Calculated properties

Compound	Case	Method	Remark	Isotropic ²⁷Al HFCC [MHz]	²⁷Al dipolar hyperfine coupling b (A∥ = a_iso + 2b) [MHz]
wurtzite AlN	C_N-Mg_Al, charge +1, spin 1/2, about C1 symmetry, nucleus: Al with 4 N at 1.87 to 1.99 Å, 3.0 Å from the atom with the most spin	HSE06 hybrid DFT	this charge is never the stable one; the isotropic part lacks core polarization	24.7	2.63